DFT results

Within r2SCAN ΔSCF, the Li–Al complex (Li_i–Al_Ga) in GaN (charge +1, atom: Li with 3 N at 1.95 to 1.97 Å and 6 Ga at 2.31 to 2.41 Å, part of the defect) (remark: such values missed their lab check, which had only other elements) is found to have a core-level Li 1s binding-energy shift (relative to Li on Ga's site at charge -2) of 3.97 eV, an initial-state part of the Li 1s shift (relative to Li on Ga's site at charge -2) of 4.41 eV and a final-state (screening) part of the Li 1s shift (relative to Li on Ga's site at charge -2) of -0.44 eV.
The Li–Al complex (Li_i–Al_Ge) in Ge (at the measured lattice, charge 0, atom: Li with 1 Al at 2.55 Å and 9 Ge at 2.55 to 2.87 Å, part of the defect) was studied in PBEsol ΔSCF on r2SCAN geometries (remark: such values missed their lab check, which had only other elements; one k-point can split like atoms by about 0.3 eV), where its core-level Li 1s binding-energy shift (relative to interstitial Li at charge +1) equals -0.35 eV.
The Li–Mg complex (Li_i–Mg_Hf) in monoclinic HfO2 (P21/c, No. 14) (charge -1, atom: Li with 5 O at 1.90 to 2.07 Å, 1 Mg at 2.30 Å and 1 Hf at 2.71 Å, part of the defect) was studied in PBEsol ΔSCF on r2SCAN geometries (remark: such values missed their lab check, which had only other elements), where its core-level Li 1s binding-energy shift (relative to Li on Hf's site at charge -3) equals 0.42 eV.
The Li–Li complex (Li_i–Li_Zn) in ZnO (charge 0, atom: Li with 3 O at 1.81 to 1.96 Å, 1 Li at 2.07 Å and 4 Zn at 2.58 to 2.67 Å, part of the defect) was studied in HSE06 ΔSCF on r2SCAN geometries (remark: such values missed their lab check, which had only other elements), where its core-level Li 1s binding-energy shift (relative to Li on Zn's site at charge -1) equals 1.69 eV.